Simulation summary

Calculations on a chlorine-on-tellurium substitution (4-fold site) in Sc4N2Te3 (Pnma) (1 in 12) with LC-ωPBE yield a total spin magnetic moment of the cell of 1 μ_B and a maximum site-projected spin moment of 0.349 μ_B.
Calculations on a neutral O vacancy (next to 2 Al) in Ba2AlNbO6 (P4/mmm) (40-atom cell) with r2SCAN-L (remark: doubtful: the moment doesn't fit the electron count, so bands are partly filled on this k-mesh) yield a total spin magnetic moment of the cell of 0.889 μ_B and a maximum site-projected spin moment of 0.176 μ_B.
With DFT (PBEsol), we obtain for a gold-on-aluminum substitution in ZnAl2O4 spinel (Fd-3m) (1 in 16) a total spin magnetic moment of the cell of 2 μ_B and a maximum site-projected spin moment of 0.845 μ_B.
With r2SCAN+rVV10, we obtain for a neutral F interstitial in NaSnGaF6 (P312) (27-atom cell) a total spin magnetic moment of the cell of 1 μ_B and a maximum site-projected spin moment of 0.230 μ_B.
With DFT (PBEsol), we obtain for a neutral Pb-on-S antisite in MgPb2S2Se (P-3m1) (24-atom cell) (remark: doubtful: the moment doesn't fit the electron count, so bands are partly filled on this k-mesh) a total spin magnetic moment of the cell of 1.657 μ_B and a maximum site-projected spin moment of 0.328 μ_B.
Calculations on Mn substituting for Si in akimotoite (MgSiO3) (R-3) (1 in 8) with r2SCAN+rVV10 yield a total spin magnetic moment of the cell of 3 μ_B and a maximum site-projected spin moment of 2.607 μ_B.
With r2SCAN+D3(BJ)-ATM, we obtain for a neutral In vacancy (next to 4 As) in In5As4Sb (Cm) (30-atom cell) (remark: doubtful) a total spin magnetic moment of the cell of 0.336 μ_B and a maximum site-projected spin moment of 0.067 μ_B.
Calculations on an iron-on-boron substitution (6-fold site) in magnesium boride MgB4 (Pnma) (1 in 32) with AM05 (remark: doubtful: the moment doesn't fit the electron count, so bands are partly filled on this k-mesh) yield a total spin magnetic moment of the cell of 0.503 μ_B and a maximum site-projected spin moment of 0.250 μ_B.
Calculations on a fluorine-on-oxygen substitution in MoOCl4 (I4) (1 in 4) with DFT-LDA yield a total spin magnetic moment of the cell of 1 μ_B and a maximum site-projected spin moment of 0.430 μ_B.
With PBEsol+U, we obtain for a copper-on-zinc substitution in Zn2SiO5 (Cm) (1 in 8) a total spin magnetic moment of the cell of 1 μ_B and a maximum site-projected spin moment of 0.636 μ_B.
With PBEsol+SOC, we obtain for a neutral aluminum vacancy defect (site 2 of 4) in gallium aluminum nitride GaAl7N8 (Fmm2) (48-atom cell) (remark: doubtful: the moment doesn't fit the electron count, so bands are partly filled on this k-mesh) a total spin magnetic moment of the cell of 1.621 μ_B, a maximum site-projected spin moment of 0.231 μ_B and a largest magnitude of the atomic orbital moment μ_L of 0.001 μ_B.
With PBEsol+SOC, we obtain for an arsenic-on-carbon substitution in a sheet of CoC4N2H4Cl2 (1 in 8) a total spin magnetic moment of the cell of 1 μ_B, a maximum site-projected spin moment of 1.043 μ_B and a largest magnitude of the atomic orbital moment μ_L of 0.043 μ_B.
Calculations on a neutral chlorine vacancy defect in indium cadmium titanium chloride InCdTiCl6 (P312) (27-atom cell) with r2SCAN meta-GGA yield a total spin magnetic moment of the cell of 4 μ_B and a maximum site-projected spin moment of 1.153 μ_B.
With r2SCAN+rVV10, we obtain for a tantalum-on-yttrium substitution in β-Y2Si2O7 (1 in 6) a total spin magnetic moment of the cell of 2 μ_B and a maximum site-projected spin moment of 1.006 μ_B.
Calculations on a neutral chlorine vacancy defect in lithium chloride LiCl (F-43m) (54-atom cell) with r2SCAN+D3(BJ) yield a total spin magnetic moment of the cell of 1 μ_B and a maximum site-projected spin moment of 0.040 μ_B.
Calculations on Mn substituting for Ru in LaYRu4 (F-43m) (1 in 16) with HSE06 hybrid DFT (remark: doubtful) yield a total spin magnetic moment of the cell of 6.047 μ_B.